## single Na adatom on a free-standing pristine 1H-NbS<sub>2</sub> monolayer, relaxed adsorption geometry
rev-vdW-DF2 results
atoms-in-molecules (AIM) charge on Na: 0.89 e
m<sub>Hirshfeld</sub>(Na): 0.00 μB
net magnetic moment (spin): 0 μB
shortest Na–S interatomic distance: 2.76 angstrom
shortest Na–Nb interatomic distance: 3.57 angstrom